DFT results

orthorhombic InCa₃As₂N in Immm, No. 71 / DFT-r2SCAN / principal component of the electric field gradient at the indium site -15.5 ×10²¹ V/m² / indium electric field gradient (EFG) asymmetry parameter 0.10 / size of the In NMR quadrupolar coupling C_Q 289 MHz / highest ν_NQR(In) 48.1 MHz / principal component of the electric field gradient at the arsenic site 10.9 ×10²¹ V/m² / arsenic electric field gradient (EFG) asymmetry parameter 0.96
orthorhombic PdTiAs in Pnma, No. 62 / DFT-r2SCAN / principal component of the electric field gradient at the titanium site -2.44 ×10²¹ V/m² / titanium electric field gradient (EFG) asymmetry parameter 0.29 / size of the Ti NMR quadrupolar coupling C_Q 14.6 MHz / highest ν_NQR(Ti) 3.10 MHz / principal component of the electric field gradient at the arsenic site 5.75 ×10²¹ V/m² / arsenic electric field gradient (EFG) asymmetry parameter 0.33
hexagonal Al₃RhSc₃Ge₂ in P6̄2m, No. 189 / DFT-r2SCAN / principal component of the electric field gradient at the aluminum site -2.60 ×10²¹ V/m² / aluminum electric field gradient (EFG) asymmetry parameter 0.51 / size of the Al NMR quadrupolar coupling C_Q 9.23 MHz / highest ν_NQR(Al) 2.65 MHz / principal component of the electric field gradient at the germanium site -5.72 ×10²¹ V/m² / germanium electric field gradient (EFG) asymmetry parameter 0.00
monoclinic KCrSe₂O₈ in C2/m, No. 12 / DFT-r2SCAN / principal component of the electric field gradient at the potassium site -2.11 ×10²¹ V/m² / potassium electric field gradient (EFG) asymmetry parameter 0.11 / size of the K NMR quadrupolar coupling C_Q 3.08 MHz / highest ν_NQR(K) 1.54 MHz / principal component of the electric field gradient at the chromium site -1.10 ×10²¹ V/m² / chromium electric field gradient (EFG) asymmetry parameter 0.73